GeSi9C2 (Pm, no. 6), neutral germanium antisite on the carbon site (site 2 of 2), 24-atom simulation cell, with respect to the elemental phases; MACE-MPA-0 (machine-learned potential); ΔE_f: 0.62 eV
TaWCN (Pmm2, no. 25), neutral nitrogen monovacancy, 32-atom simulation cell, with respect to the elemental phases; r2SCAN (remark: doubtful: it includes the strain energy of another functional's geometry); ΔE_f: 4.47 eV
SrGaAl, (11-20) surface slab, ca. 11 Å thick, outermost aluminum exchanged for tin; PBEsol; DOS near E_F (about ±0.2 eV): 0.634 states/eV per atom
NaTa2O6 (Fd-3m); PBE; DOS near E_F (about ±0.4 eV): 0.550 states/eV per atom